We ran r2SCAN on CsPbCl2F in P4/mmm and found that its computed band gap is 2.69 eV.